First-principles data

polar orthorhombic ZrO2 (space group 29) with cation-site Ca at 9.38% and compensating O vacancies on 4.69% of the O sublattice, at zero stress, single quasirandom Zr29Ca3O61 supercell without domain walls, tensor axes: 1 long axis, 3 along P (P = 0 in fluorite); r2SCAN+rVV10 (remark: not checked against measurements; the polar phase is strongly distorted; functionals disagree widely); piezoelectric constant e33: -0.80 C/m²
cobalt disilicide (CoSi2) (Fm-3m, no. 225), vacancy-mediated migration of Li, substituting for Si, as a complex with a vacant Si site; r2SCAN meta-GGA; Bader charge of Li (in the lowest state): 0.82 e; magnetic moment of Li (in the lowest state): 0.0 μB; relaxation volume (in the lowest state): -5.3 Å³; shortest Li-Si distance (in the lowest state): 2.41 Å; shortest Li-Co distance (in the lowest state): 2.46 Å
amorphous Ga-Zn mixed oxide with a molar Ga-to-Zn ratio of 5:1, Ga atom (neighbours O at 1.84, 1.88 and 1.89 Å; H at 1.86 Å; nearest metal Ga at 2.67 Å; 1.53 Å from the defect) at an O vacancy holding one H (charge 0; as H on metal; the missing O was bonded to 3 Ga; nearest metals Ga at 1.5 Å, Ga at 1.8 Å, Ga at 2.1 Å, Ga at 3.2 Å and Ga at 3.7 Å); r2SCAN meta-GGA (remark: not checked against measurements; a learned potential made the glass; this method's Ga and In couplings were 30 to 70% too small in two measured radicals; the isotropic part lacks core polarization; this form is never the stable one in HSE06); isotropic ⁶⁹Ga hyperfine coupling: 660 MHz; principal ⁶⁹Ga hyperfine value (smallest in size): 617 MHz; principal ⁶⁹Ga hyperfine value (middle in size): 625 MHz; principal ⁶⁹Ga hyperfine value (largest in size): 738 MHz
glassy AlOF, reaction Al* + 3 F* + CH3OH(g) → Al vacancy + AlF2(OCH3)(g) + HF(g) at a top Al atom (originally bonded to 4 F and 2 O), 1.39 nm² supercell with the surface rebuilt; ωB97M-V//r2SCAN+rVV10 (remark: r2SCAN+rVV10 missed its lab check on which materials etch; one site of one small amorphous model); overall reaction energy per atom removed: 5.86 eV